{"compound": "YInCu2O2Se2", "space_group": "P4mm", "method": "r²SCAN", "energy of formation [eV/atom]": -1.48}
{"compound": "Sr3V2O8", "space_group": "R-3m", "method": "GGA-PBEsol", "energy of formation [eV/atom]": -2.96}
{"compound": "KMg3CdP3", "space_group": "Pmm2", "method": "r²SCAN", "energy of formation [eV/atom]": -0.65}
{"compound": "TaV3Ge8", "space_group": "Immm", "method": "GGA-PBEsol", "energy of formation [eV/atom]": -0.24}